Simulation summary

According to B3LYP-D4/C-PCM, the second transition state in the aqueous cleavage of the Si-O bond of Si(OSiH3)2(CH3)-OSiH3 (a cluster model of a low-k organosilicate) by water (helped by H2PO4⁻) (3 further explicit waters, etchant at 1 mol/L, associative path; at this point: H transfer) has an internuclear distance of the scissile Si–O bond to the leaving group of 1.820 Å and a magnitude of the imaginary frequency ν‡ of 609 cm-1.

According to B3LYP-D4/C-PCM, the second intermediate in the aqueous cleavage of the Si-O bond of Si(OH)2F-OSi(OH)3 (a cluster model of SiO2) by NH3 (3 further explicit waters, etchant at 1 mol/L, associative path; at this point: adduct) has an internuclear distance of the scissile Si–O bond to the leaving group of 1.712 Å, a new Si–N bond length of 1.959 Å and an angle of the new bond relative to the bond to the leaving group of 88 degrees.

According to B3LYP-D4/C-PCM, the first transition state in the aqueous cleavage of the Si-O bond of Si(CH3)3-OSi(OH)3 (a cluster model of a silylated oxide or low-k film) by NH2O⁻ (3 further explicit waters, etchant at 1 mol/L, associative path; at this point: Si-O forms) has an internuclear distance of the scissile Si–O bond to the leaving group of 1.750 Å, a magnitude of the imaginary frequency ν‡ of 77 cm-1, a forming Si–O bond distance of 2.635 Å and a ∠(incoming group···central atom–leaving group) of 176 degrees.

At the B3LYP-D4/C-PCM level, the third transition state in the aqueous cleavage of the Si-O bond of Si(OH)2-O in the ring Si(OH)2O(SiH2O)4 (a cluster model of SiO2) by H3PO4 (3 further explicit waters, etchant at 1 mol/L, associative path; at this point: Si-O breaks) shows an internuclear distance of the scissile Si–O bond to the leaving group of 2.224 Å and a magnitude of the imaginary frequency ν‡ of 86 cm-1.

According to B3LYP-D4/C-PCM, the second transition state in the aqueous cleavage of the Si-O bond of Si(OH)3-OSn(OH)3 (a cluster model of a silicate of Sn) by F⁻ (3 further explicit waters, etchant at 1 mol/L, associative path; at this point: 2 H transfers) has an internuclear distance of the scissile Si–O bond to the leaving group of 1.733 Å and a magnitude of the imaginary frequency ν‡ of 1193 cm-1.

At the B3LYP-D4/C-PCM level, the second transition state in the aqueous cleavage of the Si-O bond of SiF3-OGe(OH)3 (a cluster model of SiGe's oxide) by H3PO4 (3 further explicit waters, etchant at 1 mol/L, associative path; at this point: Si-O forms) shows an internuclear distance of the scissile Si–O bond to the leaving group of 1.648 Å, a magnitude of the imaginary frequency ν‡ of 37 cm-1, a forming Si–O bond distance of 3.000 Å and a ∠(incoming group···central atom–leaving group) of 173 degrees.

According to B3LYP-D4/C-PCM, the transition state in the aqueous cleavage of the Si-O bond of Si(CH3)3-OSi(OH)3 (a cluster model of a silylated oxide or low-k film) by H2PO4⁻ (3 further explicit waters, etchant at 1 mol/L, direct path with no adduct; at this point: Si-O forms and Si-O breaks) has an internuclear distance of the scissile Si–O bond to the leaving group of 2.512 Å, a magnitude of the imaginary frequency ν‡ of 91 cm-1, a forming Si–O bond distance of 1.795 Å and a ∠(incoming group···central atom–leaving group) of 172 degrees.

At the B3LYP-D4/C-PCM level, the intermediate formed during Si–O scission of Si(OSiH$_3$)(OH)F-OSiH$_3$ (SiO$_2$ model cluster) by OH⁻ in water (3 further explicit waters, etchant at 1 mol/L, associative path; at this point: adduct) shows an internuclear distance of the scissile Si–O bond to the leaving group of 1.675 Å.

At the B3LYP-D4/C-PCM level, the third transition state in the aqueous cleavage of the Si-O bond of Si(OSiH3)2F-OSiH3 (a cluster model of SiO2) by water (helped by ethylenediamine) (3 further explicit waters, etchant at 1 mol/L, associative path; at this point: Si-O breaks) shows an internuclear distance of the scissile Si–O bond to the leaving group of 2.299 Å and a magnitude of the imaginary frequency ν‡ of 167 cm-1.

At the B3LYP-D4/C-PCM level, the third transition state in the aqueous cleavage of the Si-O bond of Si(OH)F2-OSi(OH)3 (a cluster model of SiO2) by water (3 further explicit waters, in pure water, associative path; at this point: H transfer) shows an internuclear distance of the scissile Si–O bond to the leaving group of 1.821 Å and a magnitude of the imaginary frequency ν‡ of 526 cm-1.

At the B3LYP-D4/C-PCM level, the second transition state in the aqueous cleavage of the Si-O bond of Si(CH2Cl)(OH)2-OSiH3 (a cluster model of a low-k film or a silane's monolayer) by OH⁻ (3 further explicit waters, etchant at 1 mol/L, associative path; at this point: Si-O breaks) shows an internuclear distance of the scissile Si–O bond to the leaving group of 2.340 Å and a magnitude of the imaginary frequency ν‡ of 156 cm-1.